Crystal  Symmetry  Functional  Result
monoclinic Li4MnSn2Se7  #9  r²SCAN  shear modulus 13 GPa; Young's modulus 35 GPa
orthorhombic AgSe2  #58  r²SCAN  shear modulus 16 GPa; Young's modulus 45 GPa
triclinic LiGeTe2  #2  r²SCAN  shear modulus 11 GPa; Young's modulus 29 GPa
rhombohedral ZnNiO2  #166  r2SCAN+U  shear modulus 85 GPa; Young's modulus 225 GPa
tetragonal LiY4Ni3  #139  r²SCAN  shear modulus 30 GPa; Young's modulus 79 GPa
tetragonal AuAlTe2  #122  r2SCAN+rVV10  shear modulus 20 GPa; Young's modulus 54 GPa
rhombohedral SrNi4O8  #166  r2SCAN+U  shear modulus 53 GPa; Young's modulus 135 GPa
orthorhombic TlBaVO4  #62  r²SCAN  shear modulus 18 GPa; Young's modulus 49 GPa
MnSc2O4  Fd-3m  r2SCAN+U  shear modulus 68 GPa; Young's modulus 179 GPa
NbMoB2  Amm2  r²SCAN  shear modulus 202 GPa; Young's modulus 494 GPa
monoclinic Mn2VO5  #12  r2SCAN+U  shear modulus 27 GPa; Young's modulus 71 GPa
B2 OsSi  -  r²SCAN  shear modulus 142 GPa; Young's modulus 372 GPa
Mg3ZnSe4  Pmn21  r2SCAN+rVV10  shear modulus 19 GPa; Young's modulus 50 GPa
tetragonal CaCrSi4O10  #130  r2SCAN+U  shear modulus 38 GPa; Young's modulus 102 GPa
β-Na2U2O7  -  r²SCAN  shear modulus 38 GPa
tetragonal La4ThSbTe4  #87  r2SCAN+rVV10  shear modulus 26 GPa; Young's modulus 69 GPa